First-principles data

PdAu₅Zn₆ (space group Immm, orthorhombic)
functional: DFT (r2SCAN)
D(E_F): 0.24 per eV per atom